Simulation summary

compound, case, functional, remark, result
gas-phase dissociative ionization e⁻ + HfH(NMe2) → HfH⁺ + NMe2 + 2 e⁻, -, r2SCAN-D4//ωB97X-D3(BJ), not checked against measurements; the spin-orbit correction may lower a closed shell slightly too much, thermodynamic threshold energy at 0 K 10.78 eV
Ti adatom on freestanding monolayer buckled arsenene, -, HSE06, such values missed their lab check, (−1/0) acceptor level above the valence band 2.00 eV; (−1/0) acceptor level below the conduction band 0.27 eV; position of the 0/-1 defect transition level relative to E_vac -3.86 eV
"HfO₂(001) (monoclinic, hydroxylated, bridging OH at 7.6 nm⁻²)", "surface O atom (bonded to 2 Hf, and to Hf of the adsorbate; 0.1 Å below the adsorbate-free surface's top heavy atom) beside reacted Hf(NMe2)4 (turned into C8H25HfN4 (with H from the slab, on Hf and O)), θ = 0.95 nm⁻²", PBEsol ΔSCF on r2SCAN+rVV10 geometries, "its lab check passed, but had no case like this; other products may be lower", O 1s XPS peak position on a binding-energy scale zeroed at the adsorbate-free surface's vacuum level and calibrated with one measured line 535.17 eV; binding energy offset of the oxygen 1s photoemission peak from the substrate's own peak -0.23 eV
amorphous In-Ga-O with In:Ga = 1:1, "O atom (bonded to 4 In; 2.58 Å from the defect) at an O vacancy holding one H (charge +1; as H on metal; the missing O was bonded to 2 In and 1 Ga; nearest metals In at 1.8 Å, In at 2.0 Å, Ga at 2.8 Å, In at 3.6 Å and Ga at 3.7 Å)", LAK on r2SCAN geometries, such values missed their lab check; a learned potential made the glass; includes a lasting rearrangement of the glass, C_Q(¹⁷O) -2.16 MHz